Simulation summary

Q: What does r²SCAN give for VCr2BO6 (#33) (element: B)?
A: The mean B 1s core-level shift due to screening is 2.14 eV.